Simulation summary

free-standing (001) slab of polar orthorhombic (Pca21) Hf0.5Zr0.5O2 with 3 cation layers, P ∥ c, alternating Hf/Zr planes, 1 × (OH⁻ on the P+ face, H⁺ on the P− face) adsorbed per 26 Å²; r2SCAN+rVV10 (remark: not checked against measurements; the bare film is only metastable; sensitive to the arrangement of H); change in ionisation energy from the bare film (from the bulk band edge, mean of both faces) -0.41 eV
slab model of the antipolar orthorhombic Pbca HfO2 (100) surface (free-standing, 6 cation layers), Miller indices referred to a 10.0 × 5.2 × 5.0 Å cell, NH substituted for O, 2 per 26 Å² surface cell on each side; r2SCAN+rVV10 (remark: not checked against measurements; the bare film is only metastable; sensitive to the arrangement of H); change in ionisation energy from the bare film (from the bulk band edge, mean of both faces) -1.64 eV